Simulation summary

## cubic BaPdSi (space group P2₁3), Ga substitutional on Si, on 1 of 8 sublattice sites
DFT (r2SCAN) results
cell parameter a: 6.726 Å
⟨d⟩ from the doped site to its 3 NNs: 2.512 Å
volume change per atom: 1.029 %

## orthorhombic H₂IRbSe (space group Pmma)
DFT (PBEsol) results
ΔE_f: -0.65 eV atom⁻¹